{"compound": "InNHF", "space_group": "Pca21", "method": "HSE06+D3", "average volume per atom [Å³/atom]": 11.1}
{"compound": "PbSnTa2S4", "space_group": "Cm", "system": "ISPIN = 1", "method": "r2SCAN+rVV10", "average volume per atom [Å³/atom]": 21.4}
{"compound": "Ga2Mo3O12", "space_group": "Pbcn", "system": "neutral V_O", "method": "r²SCAN", "net magnetic moment of the vacancy supercell relative to the pristine supercell [Bohr magnetons]": 0.00}
{"compound": "ZrVSi", "space_group": "P4/nmm", "method": "r²SCAN", "shear modulus μ [GPa]": 78, "E-modulus [GPa]": 201}
{"compound": "MoO3", "space_group": "I23", "system": "ion: O, by: vacancy, directions: 3", "method": "r2SCAN+U (on a learned potential's structures, which DFT didn't relax again where its forces were small, with any size correction from that potential's own relaxations)", "remark": "here with no correction for the supercell's size", "activation barrier for oxygen vacancy migration in three dimensions [eV]": 0.44}
{"compound": "La2TiRuO6", "space_group": "P2_1/c", "method": "r²SCAN", "calculated density [g/cm³]": 7.01, "ΔE vs. competing phases [meV/atom]": 67, "energy of cohesion [eV per atom]": 6.65}
{"compound": "ordered GaSb0.5As0.5", "space_group": "Pmc2_1", "method": "the study of doping limits (r2SCAN, against HSE06's band edges)", "p-type doping limit above the VBM [eV]": -1.08, "depth of the n-type pinning level below the bottom of the conduction band [eV]": -0.44}
{"compound": "PbB2O4", "space_group": "Pbcn", "system": "compare: mixture", "expt.": "PbB2O4 (phase not stated): formation enthalpy -372 kcal/mol (polycrystal, 298 K, solution calorimetry)", "method": "PBEsol", "GGA-PBEsol atomic volume [Å³/atom]": 12.54, "PBEsol formation energy [eV per atom]": -2.114}
{"compound": "Zr6Pb2C5", "space_group": "P-3m1", "method": "r²SCAN", "average volume per atom [Å³/atom]": 16.2}
{"compound": "CaNi4B", "space_group": "P6/mmm", "system": "(11-22) surface, no spin", "method": "r²SCAN", "work function φ [eV]": 3.73}
{"compound": "ordered Ba0.5Ca0.5", "space_group": "P4/mmm", "method": "r²SCAN", "average volume per atom [Å³/atom]": 54.2}
{"compound": "Sc3Ni8Si4", "space_group": "Fm-3m", "method": "a learned potential, on slabs that it relaxed and DFT didn't", "average surface energy of the equilibrium crystal shape from slabs relaxed with a machine-learned potential rather than DFT [J/m2]": 2.12, "percentage area of the dominant form in the equilibrium habit, from slabs optimised with a machine-learned interatomic potential and not DFT [%]": 56, "Wulff shape flatness (MLIP-relaxed slabs, no DFT relaxation)": 1, "equilibrium crystal shape (ECS) elongation from MLFF-relaxed slabs without DFT relaxation": 1, "Wulff particle sphericity Ψ (surface slabs relaxed by a machine-learning force field, not DFT)": 0.97}
{"compound": "Pb3Ge2Se6(10-14) surface", "space_group": "R-3c", "method": "r²SCAN", "surface energy per unit area [J/m2]": 0.17}
{"compound": "ordered ScSe0.25S0.75", "space_group": "Cmmm", "method": "r²SCAN", "average volume per atom [Å³/atom]": 18.4}
{"compound": "BiSbTe3", "space_group": "P2/m", "method": "HSE06", "calculated E_gap [eV]": 0.63}
{"compound": "Hf3TiGe7TcF32", "space_group": "Cm", "method": "HSE06", "calculated E_gap [eV]": 3.18}